| formula | space group | system | functional | Seebeck coefficient at 600 K and a carrier concentration of 1e+18 cm⁻³ [μV K⁻¹] | Seebeck coefficient at 600 K and a carrier concentration of 1e+19 cm⁻³ [μV K⁻¹] | Seebeck coefficient at 600 K and a carrier concentration of 1e+20 cm⁻³ [μV K⁻¹] | Seebeck coefficient at 600 K and a carrier concentration of 1e+21 cm⁻³ [μV K⁻¹] |
|---|---|---|---|---|---|---|---|
| BaAl2Sb2O7 | R32, no. 155 | negative charge carriers (e⁻) | r2SCAN with spin–orbit coupling | -668 | -470 | -272 | -85 |
| Ag2O3 | Fdd2 | electrons | HSE06 with spin–orbit coupling | -669 | -471 | -277 | -104 |